DFT results

SnHf₂Sc in Cmcm, element: Sc by r²SCAN, harmonic -> lowest optical phonon at Γ (negative if imaginary) by r2SCAN 71 cm⁻¹, highest phonon at Γ without the LO shift by r2SCAN 201 cm⁻¹, lowest phonon among the waves that double the cell (negative if imaginary) by r2SCAN 27 cm⁻¹, most imaginary phonon (negative, or 0 if there is none) by r2SCAN 0 cm⁻¹, top of the phonon spectrum by r2SCAN 207 cm⁻¹, mean phonon frequency by r2SCAN 131 cm⁻¹